Formula, Functional, Remark, Result
Ta(110) coating on tetragonal zirconia-type ZrO2(101), r2SCAN+rVV10 with HSE06 band edges, -, n-type Schottky barrier height 1.43 eV
"trigonal PtSe2(0001)/cubic Li2Se(111), fit 2", r2SCAN+rVV10 with HSE06 band edges, this method failed a lab check: a barrier's change between two metals on one substrate, n-type Schottky barrier height 3.24 eV; p-type Schottky barrier height 0.433 eV
"I4/mmm NbPd3(001) on P42/mnm GeO2(100), fit 2", r2SCAN+rVV10 with HSE06 band edges, this method failed a lab check: a barrier's change between two metals on one substrate, n-type Schottky barrier height -0.0736 eV; p-type Schottky barrier height 3.82 eV
tetragonal CoSn2(101)/tetragonal Ba2PbO4(001), r2SCAN+rVV10 with HSE06 band edges, this method failed a lab check: a barrier's change between two metals on one substrate, n-type Schottky barrier height -0.113 eV; p-type Schottky barrier height 2.52 eV
orthorhombic PtGe(001)/cubic LiCl(100), r2SCAN+rVV10 with HSE06 band edges, this method failed a lab check: a barrier's change between two metals on one substrate, n-type Schottky barrier height 3.80 eV; p-type Schottky barrier height 4.09 eV
B2 TbMg(110)/cubic CdF2(110), r2SCAN+rVV10 with HSE06 band edges, this method failed a lab check: a barrier's change between two metals on one substrate; 4f levels left out, n-type Schottky barrier height -0.0734 eV; p-type Schottky barrier height 5.30 eV
BP(001) with a TaSi2 overlayer, r2SCAN with HSE06 band edges, this method failed a lab check: a barrier's change between two contacts on one III–V crystal; this method failed a lab check: a barrier's change between two nitrides or other such compounds on Si or Ge, n-type Schottky barrier height 1.15 eV; p-type Schottky barrier height 0.794 eV
Mn5Si3-type Y5Si3(10-10)/rock-salt MgO(100), r2SCAN+rVV10 with HSE06 band edges, this method failed a lab check: a barrier's change between two metals on one substrate, n-type Schottky barrier height 2.41 eV; p-type Schottky barrier height 4.29 eV